First-principles data

Si0.53125Ge0.34375Sn0.125/Si1−xGex (x = 0.96875) interface, strained to Si (110) / HSE06 with spin–orbit coupling / conduction-band offset (Si0.03125Ge0.96875 minus Si0.53125Ge0.34375Sn0.125) 0.297 eV / theoretical bandgap of Si0.53125Ge0.34375Sn0.125 0.129 eV
Si0.4375Ge0.5625/Si0.125Ge0.875 on Si0.25Ge0.75(001) / HSE06 with spin–orbit coupling / conduction-band offset (Si0.125Ge0.875 minus Si0.4375Ge0.5625) 0.253 eV / valence-band offset (Si0.4375Ge0.5625 minus Si0.125Ge0.875) -0.251 eV / theoretical bandgap of Si0.4375Ge0.5625 0.855 eV / theoretical bandgap of Si0.125Ge0.875 0.856 eV
In0.6875Ga0.3125As0.625P0.375/CdS interface, strained to InP (110) / HSE06 with spin–orbit coupling (remark: this method failed a lab check: barrier for electrons) / conduction-band offset (CdS minus In0.6875Ga0.3125As0.625P0.375) -0.000463 eV
Si/Si0.53125Ge0.46875 on Si0.75Ge0.25(001) / HSE06 with spin–orbit coupling / conduction-band offset (Si0.53125Ge0.46875 minus Si) 0.324 eV / valence-band offset (Si minus Si0.53125Ge0.46875) -0.365 eV / theoretical bandgap of Si 0.961 eV / theoretical bandgap of Si0.53125Ge0.46875 0.920 eV
AlxGa1−xAs (x = 0.875)/AlxGa1−xAs (x = 0.4375) interface, strained to GaAs (001) / HSE06 with spin–orbit coupling / conduction-band offset (Al0.4375Ga0.5625As minus Al0.875Ga0.125As) 0.209 eV / valence-band offset (Al0.875Ga0.125As minus Al0.4375Ga0.5625As) -0.258 eV / theoretical bandgap of Al0.875Ga0.125As 1.96 eV / theoretical bandgap of Al0.4375Ga0.5625As 1.92 eV
InxAl1−xAs (x = 0.5625)/InxGa1−xAs (x = 0.6875) interface, strained to InP (001) / HSE06 with spin–orbit coupling / conduction-band offset (In0.6875Ga0.3125As minus In0.5625Al0.4375As) -0.548 eV / valence-band offset (In0.5625Al0.4375As minus In0.6875Ga0.3125As) -0.268 eV / theoretical bandgap of In0.5625Al0.4375As 1.29 eV / theoretical bandgap of In0.6875Ga0.3125As 0.477 eV
InAs/Hg0.375Zn0.125Cd0.5Se0.5625Te0.4375 interface, strained to GaSb (110) / HSE06 with spin–orbit coupling (remark: this method failed a lab check: barrier for electrons) / conduction-band offset (Hg0.375Zn0.125Cd0.5Se0.5625Te0.4375 minus InAs) 0.295 eV
Ge/In0.3125Al0.6875P on Ge(110) / HSE06 with spin–orbit coupling (remark: this method failed a lab check: barrier for electrons) / conduction-band offset (In0.3125Al0.6875P minus Ge) 0.0309 eV
In0.0625Ga0.9375As0.6875Sb0.3125/AlAs0.75Sb0.25 on AlAs0.5625Sb0.4375(110) / HSE06 with spin–orbit coupling / conduction-band offset (AlAs0.75Sb0.25 minus In0.0625Ga0.9375As0.6875Sb0.3125) 0.529 eV / valence-band offset (In0.0625Ga0.9375As0.6875Sb0.3125 minus AlAs0.75Sb0.25) 0.510 eV / theoretical bandgap of In0.0625Ga0.9375As0.6875Sb0.3125 0.561 eV / theoretical bandgap of AlAs0.75Sb0.25 1.60 eV
Ge/Hg0.3125Cd0.0625Mg0.625S interface, strained to Ge (110) / HSE06 with spin–orbit coupling (remark: this method failed a lab check: barrier for electrons) / conduction-band offset (Hg0.3125Cd0.0625Mg0.625S minus Ge) -0.396 eV
ZnxCd1−xSe (x = 0.375)/Zn0.25Cd0.4375Mg0.3125S0.625Se0.1875Te0.1875 interface, strained to InP (001) / HSE06 with spin–orbit coupling / conduction-band offset (Zn0.25Cd0.4375Mg0.3125S0.625Se0.1875Te0.1875 minus Zn0.375Cd0.625Se) 0.370 eV / valence-band offset (Zn0.375Cd0.625Se minus Zn0.25Cd0.4375Mg0.3125S0.625Se0.1875Te0.1875) 0.0103 eV / theoretical bandgap of Zn0.375Cd0.625Se 1.62 eV / theoretical bandgap of Zn0.25Cd0.4375Mg0.3125S0.625Se0.1875Te0.1875 2.00 eV
MgS0.3125Te0.6875/Zn0.3125Mg0.6875Te on MgS0.3125Te0.6875(001) / HSE06 with spin–orbit coupling / conduction-band offset (Zn0.3125Mg0.6875Te minus MgS0.3125Te0.6875) 0.0608 eV / valence-band offset (MgS0.3125Te0.6875 minus Zn0.3125Mg0.6875Te) -0.275 eV / theoretical bandgap of MgS0.3125Te0.6875 2.74 eV / theoretical bandgap of Zn0.3125Mg0.6875Te 2.53 eV
In0.3125Al0.6875As/GaAs on GaAs(001) / HSE06 with spin–orbit coupling / conduction-band offset (GaAs minus In0.3125Al0.6875As) -0.205 eV / valence-band offset (In0.3125Al0.6875As minus GaAs) -0.245 eV / theoretical bandgap of In0.3125Al0.6875As 1.75 eV / theoretical bandgap of GaAs 1.30 eV
GaSb/In0.5625Al0.4375As0.8125Sb0.1875 interface, strained to GaSb (001) / HSE06 with spin–orbit coupling / conduction-band offset (In0.5625Al0.4375As0.8125Sb0.1875 minus GaSb) -0.345 eV / valence-band offset (GaSb minus In0.5625Al0.4375As0.8125Sb0.1875) 0.550 eV / theoretical bandgap of GaSb 0.589 eV / theoretical bandgap of In0.5625Al0.4375As0.8125Sb0.1875 0.795 eV
Ge/GaAs0.5P0.375Sb0.125 interface, strained to GaAs (110) / HSE06 with spin–orbit coupling (remark: this method failed a lab check: barrier for electrons) / conduction-band offset (GaAs0.5P0.375Sb0.125 minus Ge) 0.170 eV
GaAs/GaAs1−xPx (x = 0.25) interface, strained to GaAs (001) / HSE06 with spin–orbit coupling / conduction-band offset (GaAs0.75P0.25 minus GaAs) 0.135 eV / valence-band offset (GaAs minus GaAs0.75P0.25) 0.0672 eV / theoretical bandgap of GaAs 1.30 eV / theoretical bandgap of GaAs0.75P0.25 1.51 eV